Calculated properties

* InAlO3 in P6_3/mmc, (0001) in-plane biaxial strain of -0.75%: DFT-PBEsol computed minimum direct band gap 2.682 eV
* delafossite AgTaN2 in R-3m, -0.5% biaxial strain in the (11-20) plane: DFT-PBE computed minimum direct band gap 1.172 eV